| Compound | Symmetry | Functional | Result |
|---|---|---|---|
| Cu4Zn | C2/m | r²SCAN | mean Cu Bader volume 11.8 Å^3; mean Zn Bader volume 11.8 Å^3 |
| Er2Ru3Si5 | Ibam | r²SCAN | mean Er Bader volume 14.7 Å^3; mean Ru Bader volume 19.3 Å^3; mean Si Bader volume 14.5 Å^3 |